{"formula": "HfTi2Te6", "sg": "P-31m, no. 162", "case": "33% unlike-species pairs, P-31m ordering", "xc": "rev-vdW-DF2", "E_f [eV per atom]": -0.75}
{"formula": "Mn2Fe5Al", "sg": "I4/mmm, no. 139", "xc": "PBEsol", "E_f [eV per atom]": -0.06}
{"formula": "Tl2WBr6", "sg": "Fm-3m, no. 225", "xc": "BEEF-vdW", "E_f [eV per atom]": -0.79}
{"formula": "AuAlTe2", "sg": "I-42d", "xc": "PBEsol+D3(BJ)", "E_f [eV per atom]": -0.15}
{"formula": "Hf2SnSe6", "sg": "C2/m, no. 12", "xc": "HSE06", "remark": "doubtful: it includes the strain energy of another functional's geometry", "E_f [eV per atom]": -1.12}
{"formula": "LiNaTa2S6", "sg": "Amm2, no. 38", "xc": "LAK", "remark": "doubtful: it includes the strain energy of another functional's geometry", "E_f [eV per atom]": -1.16}
{"formula": "CoPdAs", "sg": "F-43m, no. 216", "xc": "RPA@r2SCAN", "E_f [eV per atom]": -0.11}
{"formula": "Rh5Al3", "sg": "Cmmm", "xc": "r2SCAN+SOC", "E_f [eV per atom]": -0.79}
{"formula": "KRbCd2Ir2Cl12", "sg": "C2, no. 5", "xc": "r2SCAN", "E_f [eV per atom]": -1.27}
{"formula": "strontium lanthanum gallate", "sg": "I4mm, no. 107", "xc": "PBEsol", "E_f [eV per atom]": -2.81}
{"formula": "CuCa2GaTe4", "sg": "I-42m, no. 121", "xc": "vdW-DF-cx", "E_f [eV per atom]": -0.67}
{"formula": "OsS2I12", "sg": "C2/m", "xc": "rVV10", "E_f [eV per atom]": -0.32}
{"formula": "PdAu5Ag4", "sg": "Cmmm, no. 65", "xc": "HSE06", "E_f [eV per atom]": -0.08}
{"formula": "ZrAgSi2", "sg": "P4/nmm, no. 129", "xc": "r2SCAN", "E_f [eV per atom]": -0.35}
{"formula": "MnFe7", "sg": "Fm-3m, no. 225", "xc": "rVV10", "remark": "doubtful: it includes the strain energy of another functional's geometry", "E_f [eV per atom]": 0.23}
{"formula": "zinc polonide", "sg": "Fm-3m, no. 225", "xc": "GAM", "E_f [eV per atom]": 0.17}